HSE06-D3(BJ)//r2SCAN+rVV10 run on amorphous SiO2 with 4.1 OH/nm², reaction Mo(CO)6 → Mo(CO)5* + CO at a full inhibitor layer of 1,3-dimethylimidazol-2-ylidene (bound by IMe + H* → C5H9N2*; 0.7 per nm²), 1.45 nm² supercell (remark: not checked against measurements; an unconfirmed saddle; one patch of a glass that a learned potential made; the slab has a lower form) finished: saddle-point energy relative to the isolated reactants = 0.51 eV, reaction barrier from the adsorbed state = 1.17 eV, change in transition-state energy on inhibition, inhibited minus uninhibited, most favourable site on each surface = 0.26 eV
optB88-vdW//r2SCAN+rVV10 run on amorphous Si3N4 film surface with NH2 and NH site densities of 4.3 and 4.3 nm⁻², respectively, reaction N-H* + HfCl4 → N-HfCl3* + HCl at a full inhibitor layer of benzenethiol (bound by PhSH + NH2* → C6H5S* + NH3; 3.4 per nm²), 1.16 nm² supercell (remark: not checked against measurements; its edge-sharing tetrahedra may be unusually reactive; one patch of a glass that a learned potential made; the slab has a lower form) finished: saddle-point energy relative to the isolated reactants = 1.18 eV, reaction barrier from the adsorbed state = 1.77 eV, change in transition-state energy on inhibition, inhibited minus uninhibited, most favourable site on each surface = 2.41 eV, reaction energy from the separated reactants to the adsorbed products = 1.15 eV, reaction energy between isolated reactants and isolated products = 1.44 eV
r2SCAN+rVV10 run on clean (0001) facet of Ru, reaction [C5H14NSi]* + AlMe3 → Me* + [C5H14NSi]AlMe2* (AlMe3 = trimethylaluminium) at a full inhibitor layer of (dimethylamino)trimethylsilane (bound by SiMe3(NMe2) → SiC5H14N* + ½ H2; 1.9 per nm²), 1.57 nm² supercell (remark: not checked against measurements; an unconfirmed saddle) finished: saddle-point energy relative to the isolated reactants = 0.66 eV, reaction barrier from the adsorbed state = 1.43 eV
optB88-vdW//r2SCAN+rVV10 run on clean (110) facet of W, reaction Hf(MeCp)2Me2 → HfC13H15* + H* + H* + CH3* (in which further bonds part too; Hf(MeCp)2Me2 = dimethylbis(methylcyclopentadienyl)hafnium), 1.13 nm² supercell (remark: r2SCAN+rVV10 missed its lab check on barriers; a higher saddle may lie on the way; crowded by its periodic images; other bonds change too) finished: saddle-point energy relative to the isolated reactants = -1.66 eV